Simulation summary

When alpha-beryllium sulfate is calculated with r²SCAN, the single-crystal elastic constant C33 is 103.1 GPa, the single-crystal elastic constant C44 is 38.75 GPa, the Poisson's ratio from the Hill-averaged bulk and shear moduli is 0.121, the longitudinal acoustic velocity (polycrystalline average) is 5.835 km/s, the transverse sound velocity v_t of the polycrystalline aggregate is 3.831 km/s and the θ_D from elastic constants is 551.3 K.

When hexagonal AlBN2 (P-62m) is calculated with GGA-PBEsol, the theoretical smallest direct gap is 2.685 eV.

When orthorhombic Fe3CoPt3Ni5 (Pmm2) is calculated with GGA-PBE, the total magnetic moment per atom is 1.25 μB per atom.

When cubic perovskite SZO (+3% (111) biaxial strain, out-of-plane dimension fixed) is calculated with WC, the conduction-band effective mass is 0.49 m₀.